First-principles data

1. Mg2 Se3 Te1 Zn2 (Pm): PET-OMAD-S (machine-learned potential) (remark: without LO-TO splitting) highest zone-center phonon frequency 299 cm⁻¹
2. Mg3 P1 Sb1 (P3m1), under 6 GPa: GGA-PBEsol (remark: without LO-TO splitting) highest zone-center phonon frequency 335 cm⁻¹